Computed values

Within SevenNet-l3i5 (machine-learned potential), monoclinic ZrTa₃Si₈ (space group No. 8) is found to have a mean atomic volume of 15.5 Å³/atom.
Within EAM (force field), orthorhombic TiCoCu (space group No. 74) is found to have a mean atomic volume of 13.3 Å³/atom.